Computed values

MGGAC predicts that In2AlGaTe4 in P1 (remark: doubtful) has a conduction-band effective mass of 0.26 m₀. SevenNet-0 (machine-learned potential) predicts that YScCu$_2$Ga$_2$ in P$\bar{3}$m1 (under 9 GPa) has an average volume per atom of 16.3 Å^3/atom. PBE0+SOC predicts that CsSnO6I in P312 has a theoretical band-gap energy of 5.02 eV. GGA-PBEsol gives La$_7$GaO$_{12}$ in P1 (remark: doubtful: the cell and its end members may not have kept one structure) an E$_{mix}$ (ref. La$_2$O$_3$ and Ga$_2$O$_3$, both Pbcn) of 26.82 meV atom⁻¹. DSH gives Ag2ZnSiS3Se in Cm a theoretical minimum direct energy gap of 2.410 eV. HSE06 gives TiMo$_5$AlAg in Pmm2 a theoretical band-gap energy of 0.00 eV. PET-OMat-S (machine-learned potential) predicts that ScRhS in F$\bar{4}$3m has a highest Γ-point phonon frequency of the simulation cell of 276.6 cm-1. MACE-MPA-0 (machine-learned potential) gives TaVTi4Ga2 in I4/mmm (remark: doubtful: it relaxed to a cell whose proportions differ from the given one's by over 8%) a lowest zone-center optical phonon frequency (negative if imaginary) of 86.01 cm-1. GGA-PBEsol gives SrTl in Pm$\bar{3}$m a formation enthalpy of -0.47 eV atom⁻¹. r2SCAN+rVV10+SOC gives In2Al3P3Sb2 in R3m (on the lattice of Ga2Al3P3Sb2) a density of states within about 0.2 eV of the Fermi energy of 0.069 states/eV per atom. N12 predicts that Zn$_2$In$_3$ in P$\bar{3}$m1 has an average volume per atom of 22.6 Å^3/atom. LDA predicts that Hf2ZrN4 in C2/m (remark: doubtful: it includes the strain energy of another functional's geometry) has a formation enthalpy of -1.94 eV atom⁻¹. optB86b-vdW gives MnPb2 in I4/mcm (+3% shear strain between [110] and [001]) a density of states within about 0.2 eV of the Fermi energy of 0.704 states/eV per atom and a maximum local spin moment of 3.581 μB. MACE-MPA-0 (machine-learned potential) gives TiAuAl2 in P4/mmm a G$_{Hill}$ of 70.64 GPa, a polycrystalline Young's modulus (Hill) of 180.1 GPa, a stiffness matrix element C11 of 205.8 GPa, a stiffness matrix element C12 of 87.81 GPa, a stiffness matrix element C13 of 102.7 GPa and a stiffness matrix element C33 of 202.3 GPa. GGA-PBEsol predicts that Z phase (TaCrN) has a stiffness matrix element C33 of 557.4 GPa, a stiffness matrix element C44 of 137.7 GPa, a polycrystalline Poisson's ratio ν (Hill average) of 0.257, a polycrystalline longitudinal elastic wave velocity v$_l$ of 6.765 km s⁻¹, a transverse elastic wave velocity in the polycrystal of 3.871 km s⁻¹ and an elastic Debye temperature θ$_D$ of 578.2 K. r2SCAN+D3(BJ) predicts that Y$_4$Ge$_2$Br$_3$Cl in Cm has a Cl–neighbour distance averaged over the 3 closest atoms of 2.818 Å and a Br–neighbour distance averaged over the 3 closest atoms of 2.949 Å.